First-principles data

We ran r²SCANh on ordered GaP$_{0.8}$Sb$_{0.2}$ [Imm2, No. 44] and found that its computed bandgap is 1.48 eV.

We ran r²SCAN+SOC on Zn$_2$PdPt$_3$Si$_4$ [C2, No. 5] and found that its computed bandgap is 0.00 eV.

When InCu$_2$Bi [Pmmn, No. 59] is calculated with HSEsol, the computed bandgap is 0.00 eV.

We ran HSE06 hybrid DFT on ordered PbGe$_{0.4}$Si$_{0.6}$ [R3m, No. 160] (on the lattice of Sn5Ge2Si3) and found that its computed bandgap is 0.00 eV.